Task: estimate the r2SCAN result for LaSi₂TaO₈ (space group I4̄m2).
Answer: theoretical minimum direct energy gap 3.553 eV

Q: What does PBE give for ordered Ga₀.₅Al₀.₅Sb (space group Cm)?
A: The ΔE_f is 0.05 eV atom⁻¹.

Q: What does PBEsol give for the lead titanium tin oxide Pb₂TiSnO₆ (space group Pmm2) (+3.6% shear, axes [010] and [001]) (remark: doubtful)?
A: The harmonic mean of the directional hole effective masses is 0.647 m_0.

Task: estimate the PET-MAD-S 1.6 (machine-learned potential) result for the indium telluride InTe (space group Pnnm) (remark: doubtful: it relaxed to a cell whose proportions differ from the given one's by over 8%; without LO-TO splitting).
Answer: highest phonon wavenumber at q = 0 (without LO–TO splitting) 198 cm⁻¹

Q: What does HSEsol give for the praseodymium nitride PrN (space group Fm3̄m)?
A: The max. atomic spin moment m_s is 1.746 μ_B.

Q: What does PBE+D3(BJ) give for 2H-SiC (space group P63mc) (started as wurtzite)?
A: The ΔE_f is -0.28 eV atom⁻¹.
In experiments on SiC (phase not stated), the formation enthalpy is -65.3 kJ/mol (298 K).

Task: estimate the AM05 result for the strontium hafnium manganese oxide Sr₂HfMnO₆ (space group I4/m) (remark: doubtful).
Answer: harmonic mean of the directional hole effective masses 2.887 m_0

Task: estimate the LDA result for the titanium molybdenum sulfide TiMoS₄ (space group P2/m) ((001) plane strained biaxially by +3%, remaining dimensions unchanged).
Answer: density of states within about 0.2 eV of the Fermi energy 0.613 states/eV per atom, E_strained − E_unstrained 19.78 meV/atom and average of the two in-plane principal stresses (tension taken as positive) 5.499 GPa

Task: estimate the r2SCAN result for the lanthanum yttrium aluminum oxide La₂YAl₃O₉ (space group P3̄m1).
Answer: average volume per atom 10.6 A^3/atom

Q: What does PBE+D3(BJ) give for HfZrCl8 (space group P2) (+3% biaxial strain in the (001) plane, other dimensions held) (remark: doubtful)?
A: The m_e* is 6.67 m_0.

Task: estimate the vdW-DF-cx result for the scandium indium gallium nitride Sc₄InGaN₆ (space group Cm).
Answer: theoretical minimum direct energy gap 1.373 eV

Task: estimate the PBE result for the cesium lithium sulfide CsLiS (space group P6₃/mmc) (remark: without LO-TO splitting).
Answer: highest phonon wavenumber at q = 0 (without LO–TO splitting) 321 cm⁻¹

Task: estimate the SCAN result for a two-dimensional crystal of ordered In₀.₅Ga₀.₅Se₀.₅Te₀.₅ (under an in-plane biaxial strain of +1.2%).
Answer: harmonic mean of the directional hole effective masses 0.213 m_0

Q: What does PET-OMat-S (machine-learned potential) give for intermetallic Ag₄CuNiSn₂ (space group Pm) (+2.4% equibiaxial strain in (100))?
A: The average volume per atom is 17.9 A^3/atom.

Task: estimate the r2SCAN result for the iridium platinum cobalt silicide Ir₂PtCoSi₄ (space group Pm) (remark: doubtful: it includes the strain energy of another functional's geometry).
Answer: ΔE_f -0.66 eV atom⁻¹

Task: estimate the SevenNet-0 (machine-learned potential) result for MgZnO2 (space group P3m1) (P3m1 order with 38% unlike pairs).
Answer: ΔE_f -2.07 eV atom⁻¹